Simulation summary

PBEsol+DMFT predicts that FeCo2Ga (space group Fm-3m) has a long-time d-shell moment in the paramagnet (maximum over sites) of 2.601 μ_B and a largest instantaneous d-shell moment m_inst of 2.802 μ_B.

PBEsol+DMFT gives a neutral Nb vacancy in Nb2CrPt9 (space group P4/mmm) (24-atom cell) a long-time d-shell moment in the paramagnet (maximum over sites) of 4.090 μ_B and a largest instantaneous d-shell moment m_inst of 4.217 μ_B.

PBEsol+DMFT predicts that Ta replacing Ga in B2 CoGa (space group Pm-3m) (1 of 16 replaced) has a long-time d-shell moment in the paramagnet (maximum over sites) of 0.282 μ_B and a largest instantaneous d-shell moment m_inst of 1.388 μ_B.

PBEsol+DMFT gives Cd replacing Cu (site 2 of 2) in Co7Ag5Cu2 (space group P3m1) (dopant: Cd, 16.7%) a long-time d-shell moment in the paramagnet (maximum over sites) of 1.462 μ_B and a largest instantaneous d-shell moment m_inst of 1.806 μ_B.

PBEsol+DMFT predicts that a neutral vacancy on the Sr sublattice (site 1 of 2) in LiSr3Ru2O9 (space group P-3) (calculated in a cell of 45 atoms) has a long-time d-shell moment in the paramagnet (maximum over sites) of 0.603 μ_B and a largest instantaneous d-shell moment m_inst of 1.818 μ_B.

PBEsol+DMFT predicts that Co replacing Mn in Ta2MnFe (space group P4/mmm) (1 of 8 replaced) has a long-time d-shell moment in the paramagnet (maximum over sites) of 1.047 μ_B and a largest instantaneous d-shell moment m_inst of 1.829 μ_B.

PBEsol+DMFT predicts that Cr replacing Ti in TiIrSi (space group Pnma) (1 of 8 replaced) has a long-time d-shell moment in the paramagnet (maximum over sites) of 2.876 μ_B and a largest instantaneous d-shell moment m_inst of 3.275 μ_B.

PBEsol+DMFT gives ScGa2CrO6 (space group R3) a long-time d-shell moment in the paramagnet (maximum over sites) of 2.939 μ_B and a largest instantaneous d-shell moment m_inst of 3.069 μ_B.